DFT results

Compound & Case & Functional & Remark & Result \\
\hline
a-SiBCN containing 8 at.% H (Si$_{28}$B$_{24}$N$_{54}$C$_8$H$_{10}$ cell) & reaction B-N + NH3 → B-NH2 + H-N of one molecule with one B-N bond, at one 1.48 Å bond selected for its low-energy transition state, attacked B coordinated to 2 N and 1 C, leaving N to 2 B and 1 Si at 102° and 112° to that bond & r2SCAN+rVV10 & this method missed its lab check on reaction energies; the glass is a bond-switching model; other bonds change too; this glass's gap and easiest reactions may be those of defects; the molecule falls apart with next to no barrier & Gibbs energy of reaction Δ$_r$G (25 °C, all partial pressures 1 bar) -0.66 eV; Gibbs energy of reaction Δ$_r$G (400 °C, all partial pressures 1 bar) -0.04 eV; Gibbs energy of reaction Δ$_r$G (900 °C, all partial pressures 1 bar) 0.74 eV \\
bare Ru(0001) & reaction Hf(OtBu)4 → Hf(OtBu)3* + OtBu* (Hf(OtBu)4 = tetrakis(tert-butoxo)hafnium) at a full inhibitor layer of 3-hexyne (bound by hexyne → C6H9* + ½ H2; 3.2 per nm²), less one molecule per cell,, 1.57 nm² cell, gas at 10 Pa & transition-state theory on r2SCAN+rVV10 & not checked against measurements; from a constrained structure, not a true saddle; the final products' energy is unknown; the inhibitors move aside, over an unknown barrier; with estimated vibrations & log10 of the net rate per site in s⁻¹ at 150 °C, for this reaction in the absence of competing ones -31.6; log10 of the net rate per site in s⁻¹ at 250 °C, for this reaction in the absence of competing ones -26.6; log10 of the net rate per site in s⁻¹ at 350 °C, for this reaction in the absence of competing ones -23.1 \\
SiH$_2$Cl$_2$* → SiHCl$_2$* + H* on Co(0001) & - & optB88-vdW//rev-vdW-DF2 & the same calculation in rev-vdW-DF2 missed its lab check; it probably has a faster way to split; no saddle was found on the path; a reactant or product has no intact minimum; further bonds break past the saddle & energy of the highest point on the proposed path relative to the gas-phase reactant -0.41 eV \\
the gas-phase dissociative electron attachment e⁻ + CH2Br2 → CHBr2⁻ + H & - & r2SCAN-D4//ωB97X-D3(BJ) & not checked against measurements & thermodynamic threshold energy at 0 K 2.33 eV \\
amorphous TiO2 with 4.1 OH per nm² & reaction O-H* + Ru(EtCp)2 → O-Ru(EtCp)* + EtCpH (Ru(EtCp)2 = bis(ethylcyclopentadienyl)ruthenium), 1.46 nm² cell & r2SCAN+rVV10 & one patch of a glass that a learned potential made & atoms-in-molecules (AIM) charge of the reacting O atom at the transition state -1.00 e; atoms-in-molecules (AIM) charge of the reacting H atom at the transition state 0.14 e; atoms-in-molecules (AIM) charge of the reacting Ru atom at the transition state 0.78 e \\
(31$\bar{4}$0)-plane 180° domain wall of wz-CuI & array of kinks spaced 3.5 cells apart on an IDB*, wall moves as the kinks move, +3% equibiaxial strain in the (0001) plane & LDA on r2SCAN+rVV10 geometries & not checked against measurements & domain-wall energy 54 mJ/m²; domain-wall migration barrier per unit area 35.4 mJ/m² \\
one additional N atom incorporated in an amorphous TiSi matrix & in one cell, at the highest saddle of the easiest endless path, with nearby atoms Ti 1.93, Si 1.95, Si 2.01, Ti 2.02, Ti 2.04 Å away, without zero-point energy & PBEsol on rescaled r2SCAN geometries & not checked against measurements; a site's energy may be too low, if the glass itself settled; for H in metallic glasses such barriers are mostly above the measured ones; a learned potential made the glass & activation energy for diffusion 2.03 eV \\
In$_{0.5}$Ga$_{0.5}$As grown pseudomorphically on InP(001) & IF2 & HISS & the alloy is an ordered stand-in; the same calculation in HSE06 missed its lab check & valence band offset (VBM of In0.5Ga0.5As less that of InP) 0.50 eV \\
m-hafnia & Se$_{\mathrm{O}}$, +2 charge state, on the oxygen site with 3 hafnium neighbors between 2.04 and 2.14 Å & r2SCAN & such values missed their lab check & initial-state O 1s core-level binding energy shift relative to the pristine crystal for an atom 4.3 Å from the defect center 0.64 eV \\
aqueous oxidation of the Si-H bond of Si(SiH3)(NH2)(OH)-H (a cluster model of silicon with nitrogen) by H2O2 & multistep oxidation in 1 M etchant with 3 extra explicit solvent waters & ωB97M-V/C-PCM//B3LYP-D4 & this method missed its lab check; the change with temperature is unreliable; probably overstates the barrier, as another protonated group would leave first; probably too high, as this functional overestimates saddles with a long O-O bond & log10(k$_{Eyring}$/s⁻¹) per bond at 80 °C with 1 mol/L etchant -0.8 \\
Sc substituting for Ti at the head-to-tail 90° (101) domain wall in tetragonal PbTiO$_3$ & charge: -1, defect position (nonpolar parent cell): (0.5, 0.5, 0.5), domain-wall area per defect: 89 Å² & PBEsol on r2SCAN+rVV10 geometries & not checked against measurements; the periodic cell distorts the wall's potential step; uncorrected for its images' field, which can attract the wall; a lower bound & overall energy barrier for the domain wall to pass the defect, easier direction 0.165 eV; overall energy barrier for the domain wall to pass the defect, harder direction 0.165 eV \\
aqueous-phase Si–H scission of SiHF$_2$-H by the OH⁻ ion & 3 additional explicit water molecules, 1 M etchant, associative mechanism & ωB97M-V/SMD//B3LYP-D4 & this method missed its lab check; no saddle was found, so a constrained structure stands in for it & electronic energy of the first saddle point (Si–O bond making with H transfer) relative to the separated-reactant asymptote -16.6 kJ mol⁻¹; electronic energy of the third transition state relative to the separated reactants (Si-O forms and H transfer) -40.4 kJ/mol \\
amorphous In-Ga-Zn oxide (In:Ga:Zn = 2:1:3) & In atom (neighbours O at 2.14, 2.19, 2.21 and 2.27 Å; H at 1.84 Å; nearest metal Ga at 3.13 Å; 1.84 Å from the defect) at an O vacancy holding one H (charge +1; as H on metal; the missing O was bonded to 2 In, 1 Ga and 1 Zn; nearest metals In at 2.1 Å, In at 2.3 Å, Ga at 2.3 Å, Zn at 3.0 Å and Zn at 3.4 Å) & HSE06 on r2SCAN geometries & such values missed their lab check, which had only other elements; a learned potential made the glass & QCC C_Q for In-115 271 MHz; asymmetry η$_Q$ of the quadrupole coupling tensor 0.41 \\
bare Cu(111) & reaction AlMe3 → AlMe2* + Me* (AlMe3 = trimethylaluminium) at a full inhibitor layer of acetic acid (bound by AcOH → C2H3O2* + ½ H2; 6.7 per nm²), less one molecule per cell,, 1.48 nm² cell, gas at 10 Pa & transition-state theory on rev-vdW-DF2//r2SCAN+rVV10 & not checked against measurements; from a constrained structure, not a true saddle; the inhibitors move aside, over an unknown barrier; the true top may be higher; with estimated vibrations & activation energy for reaction out of the adsorbed state from the Arrhenius equation at 250 °C 0.81 eV; log10(k/s⁻¹) from the adsorbed state at 250 °C 5.3; log10 of the back-reaction rate constant in s⁻¹ at 250 °C -4.3; log10 of the reactive sticking probability at 250 °C -4.4 \\
gaseous BrF2 & name: bromine difluoride & ωB97M-V without VV10//ωB97X-D3(BJ) & - & permanent dipole moment (PDM) 0.90 D \\
the gas-phase ion-pair formation e⁻ + HfCpMe2 → HfCpMe⁺ + CH3⁻ + e⁻ & - & B2GP-PLYP-D3(BJ)//ωB97X-D3(BJ) & not checked against measurements & thermodynamic threshold energy at 0 K 9.15 eV \\